Computed values

Rb3HCl2 in P-3m1, (11-20) surface, 9.0 Å film by mBEEF (remark: doubtful: it includes the strain energy of another functional's geometry) -> surface energy 0.27 J/m2
orthorhombic CdHgOSe in No. 29, (100) face, film thickness 10.0 Å by DFT-PBEsol -> surface energy 0.35 J/m2